The etch step *Ga + *OH + HF(g) + HF(g) → *Ga-F + HF(g) + H2O(g) (HF turning OH into H2O, with a second HF as the proton's relay, with its F going to Ga) on amorphous InGaZnO4 surface with an OH density of 6.9 nm⁻² (1.16 nm² supercell) was studied in rev-vdW-DF2//r²SCAN+rVV10 (remark: not checked against measurements; one patch of a glass that a learned potential made; the product is barely a minimum; the surface is metastable, as it has a lower form), where its ΔE_rxn (separated reactants → adsorbed products, before desorption) equals -1.66 eV and its co-desorption energy of the two gaseous products equals 1.30 eV.